Crystal  System  Theory  Remark  Result
α-cristobalite SiO2(101) with 4.9 single silanols per nm²  band of the bend of OH bonded to Si (the higher in wavenumber of 2 such; one mode per cell) at the reacting site after the step O-H* + SiH3(NiPr2) → O-SiH3* + HNiPr2, 1.6 nm² cell  r2SCAN+rVV10  such values missed their lab check in r2SCAN+rVV10; the product may have lower forms; less sure, as it couples to atoms that were held  harmonic normal-mode frequency 891 cm⁻¹; harmonic band position after H → D exchange 656 cm⁻¹
H-covered Si(001)-2×1  band of the scissor of GeH2 bonded to two Si (one mode per cell) at the reacting site before the step H* + H* → H2(g) (with one atom from each of two neighbouring top atoms that aren't dimerised (SiH-H and GeH-H); each site atom also has an outer H), 2.4 nm² cell  PBEsol  -  harmonic normal-mode frequency 796 cm⁻¹